Q: What does ωB97M-V/SMD//B3LYP-D4 give for the aqueous cleavage of the Si-H bond of Si(OSiH3)2(SiH3)-H (a cluster model of silicon's native oxide) by acid hydrolysis with H3O⁺ (3 further explicit waters, etchant at 1 mol/L, direct path with no adduct) (remark: this method missed its lab check; probably too high, as the hydronium must stay beside the bond)?
A: The Gibbs energy of the reactant complex relative to the separated reactants (25 °C) is 44.2 kJ/mol, the Gibbs energy of the transition state relative to the separated reactants (Si-O forms, Si-H breaks and 3 H transfers, 25 °C) is 122.6 kJ/mol and the Gibbs energy of the product complex relative to the separated reactants (25 °C) is -43.0 kJ/mol.

Task: estimate the LC-ωPBE-D3(BJ)/SMD//B3LYP-D4 result for the aqueous cleavage of the Si-Si bond of SiH(OSiH3)(SiH3)-SiH3 (a cluster model of silicon's native oxide) by water (helped by NH3) (3 further explicit waters, etchant at 1 mol/L, associative path) (remark: this method missed its lab check).
Answer: Gibbs energy of the reactant complex relative to the separated reactants (25 °C) 32.7 kJ/mol, Gibbs energy of the first transition state relative to the separated reactants (Si-O forms and H transfer, 25 °C) 41.7 kJ/mol, Gibbs energy of the first intermediate relative to the separated reactants (adduct, 25 °C) 37.6 kJ/mol, Gibbs energy of the second transition state relative to the separated reactants (Si-Si breaks, 25 °C) 64.2 kJ/mol, Gibbs energy of the second intermediate relative to the separated reactants (with the bond broken and a new group on the center, 25 °C) 54.3 kJ/mol and Gibbs energy of the third transition state relative to the separated reactants (H transfer, 25 °C) 54.8 kJ/mol

Q: What does ωB97M-V/SMD//B3LYP-D4 give for aqueous-phase scission of the zirconium–oxygen bond in Zr(OH)3-OZr(OH)3 (a molecular model for ZrO2) by H3PO4 (1 M etchant, 6 more waters treated explicitly, bond from the metal to the incoming group forms first) (remark: this method missed its lab check; includes the metal's uptake of water; the metal may hold too few waters; forms with a further bridge, which can be much lower, were left out)?
A: The Gibbs energy of the reactant complex relative to the separated reactants (25 °C) is -124.2 kJ/mol, the Gibbs energy of the first transition state relative to the separated reactants (Zr-O forms, 25 °C) is -87.2 kJ/mol, the Gibbs energy of the intermediate relative to the separated reactants (with the bond whole and a new group other than water on the metal, 25 °C) is -135.3 kJ/mol, the Gibbs energy of the second transition state relative to the separated reactants (Zr-O breaks, 25 °C) is -82.5 kJ/mol and the Gibbs energy of the product complex relative to the separated reactants (25 °C) is -130.5 kJ/mol.

Task: estimate the ωB97M-V/C-PCM//B3LYP-D4 result for aqueous-phase scission of the silicon–oxygen bond in SiF3-OSiH3 (a molecular model for SiO2) by HF (associative pathway, 6 additional explicit waters, etchant concentration 1 mol/L) (remark: this method missed its lab check).
Answer: Gibbs energy of the reactant complex relative to the separated reactants (25 °C) 33.7 kJ/mol, Gibbs energy of the first intermediate relative to the separated reactants (adduct, 25 °C) 3.4 kJ/mol, Gibbs energy of the second transition state relative to the separated reactants (Si-O forms, 25 °C) 31.7 kJ/mol, Gibbs energy of the second intermediate relative to the separated reactants (adduct, 25 °C) 16.0 kJ/mol, Gibbs energy of the third intermediate relative to the separated reactants (adduct, 25 °C) 0.6 kJ/mol and Gibbs energy of the fourth transition state relative to the separated reactants (Si-O breaks and H transfer, 25 °C) 26.9 kJ/mol

Q: What does DLPNO-CCSD(T)/CBS//B3LYP-D4 plus ωB97M-V/SMD solvation give for the aqueous oxidation of the Si-P bond of SiH2(OH)-PH2 (a cluster model of phosphorus-doped silicon) by H2O2 with NH3 (stepwise oxidation mechanism, with 3 additional explicit waters, etchant as a preformed complex at 1 M) (remark: this method missed its lab check)?
A: The Gibbs energy of the reactant complex relative to the separated reactants (25 °C) is 20.8 kJ/mol, the Gibbs energy of the first transition state relative to the separated reactants (Si-O forms, 25 °C) is 55.8 kJ/mol, the Gibbs energy of the intermediate relative to the separated reactants (adduct, 25 °C) is 29.1 kJ/mol, the Gibbs energy of the second transition state relative to the separated reactants (P-O forms, Si-P breaks, O-O breaks and H transfer, 25 °C) is 46.9 kJ/mol and the Gibbs energy of the product complex relative to the separated reactants (25 °C) is -372.3 kJ/mol.

Q: What does r²SCAN-D4/SMD//B3LYP-D4 give for the aqueous cleavage of the Ti-N bond of Ti(OH)3-NHTi(OH)3 (a cluster model of the oxidised surface of a nitride of Ti) by NH3 (3 further explicit waters, etchant at 1 mol/L, a path on which the metal first binds the new group) (remark: this method missed its lab check; includes the metal's uptake of water; the metal may hold too few waters; forms with a further bridge, which can be much lower, were left out)?
A: The Gibbs energy of the reactant complex relative to the separated reactants (25 °C) is -40.9 kJ/mol, the Gibbs energy of the first transition state relative to the separated reactants (Ti-N forms, 25 °C) is -10.9 kJ/mol, the Gibbs energy of the intermediate relative to the separated reactants (with the bond whole and a new group other than water on the metal, 25 °C) is -31.4 kJ/mol and the Gibbs energy of the product complex relative to the separated reactants (25 °C) is -86.1 kJ/mol.

Q: What does DLPNO-CCSD(T)/CBS//B3LYP-D4 plus ωB97M-V/SMD solvation give for the aqueous cleavage of the In-As bond of In(OH)2(H2O)-AsH2 (a cluster model of InAs) by HF (no further explicit waters, etchant at 1 mol/L, a path on which the metal first binds the new group) (remark: this method missed its lab check; includes the metal's uptake of water; the metal may hold too few waters)?
A: The Gibbs energy of the reactant complex relative to the separated reactants (25 °C) is -17.2 kJ/mol, the Gibbs energy of the first transition state relative to the separated reactants (2 H transfers, 25 °C) is 79.9 kJ/mol, the Gibbs energy of the first intermediate relative to the separated reactants (with the bond whole and no new group other than water on the metal, 25 °C) is 35.1 kJ/mol, the Gibbs energy of the second transition state relative to the separated reactants (In-F forms and H transfer, 25 °C) is 63.6 kJ/mol, the Gibbs energy of the second intermediate relative to the separated reactants (with the bond whole and a new group other than water on the metal, 25 °C) is 17.2 kJ/mol and the Gibbs energy of the product complex relative to the separated reactants (25 °C) is 25.9 kJ/mol.

Task: estimate the PBE0-D3(BJ)/SMD//B3LYP-D4 result for aqueous-phase scission of the cadmium–tellurium bond in Cd(OH)(H2O)2-TeH (a molecular model for CdTe) by HCl (3 additional explicit water molecules, 1 M preassociated etchant, incoming ligand binds to the metal first) (remark: this method missed its lab check; a structure keeps a stray imaginary mode; includes the metal's uptake of water; the metal may hold too few waters).
Answer: Gibbs energy of the reactant complex relative to the separated reactants (25 °C) -68.9 kJ/mol, Gibbs energy of the first transition state relative to the separated reactants (Cd-Cl forms, 25 °C) -56.8 kJ/mol, Gibbs energy of the intermediate relative to the separated reactants (with the bond whole and a new group other than water on the metal, 25 °C) -90.4 kJ/mol, Gibbs energy of the second transition state relative to the separated reactants (Cd-Te breaks, 25 °C) -24.4 kJ/mol and Gibbs energy of the product complex relative to the separated reactants (25 °C) -32.4 kJ/mol